compound & space group & method & bulk modulus [GPa] \\
\hline
ThNiC & P4_2/mmc & r²SCAN & 152 \\
LuAcWO6 & P-6c2 & r²SCAN & 128 \\
NaSrYI6 & P-31c & PBE & 11 \\
Th3O4NH & P3m1 & r²SCAN & 178 \\
Eu2BeZnSi2 & P-6m2 & r²SCAN & 63 \\
AuIn & P6_3/mmc & r²SCAN & 86 \\
Zr6CoSn2 & P-62m & r²SCAN & 115 \\
K2GdReH6 & Fm-3m & r²SCAN & 60 \\
SrNiSi & P6_3/mmc & r²SCAN & 71 \\
Na2TiTaO5F & Pc & r²SCAN & 122 \\
TbNiGe2 & Cmcm & PBE & 100 \\
CsBiO2 & Pbcm & r2SCAN+rVV10 & 17 \\